Simulation summary

We ran HSE06 on r2SCAN geometries on GaAs (F-43m) with F on 3.12% of the As sites (6.9×10²⁰ cm⁻³) (periodic array of neutral dopants, at the undoped r2SCAN lattice, site symmetry mm2, no spin-orbit coupling) (remark: not checked against measurements; one dopant per cell can't show mixed charge states) and found that its no. of free carriers per dopant (host conduction or valence band) is 0.00.